formula, symmetry, case, method, result
ScFeCa3Si3O12, No. 206, -, r2SCAN+U, max. atomic moment 4.08 μB; μ_0M_s 0.00 T; energy advantage of parallel spin alignment over the best alternative arrangement -4 meV per magnetic atom
Hf3In2O9, No. 5, carriers: electrons, HSE, "minimum eigenvalue of the electron effective mass tensor at the HSE06 level 0.37 m0; me* (HSE06, heaviest direction) 0.60 m0; assured conduction-band density of states effective mass at the HSE06 level 0.45 m0; n-type Fermi surface complexity factor Nv*K* from HSE06 1; assured Nv*K* for electrons (HSE06) 1; HSE06 minimum direct CB1–CB2 splitting near the CBM 1.71 eV"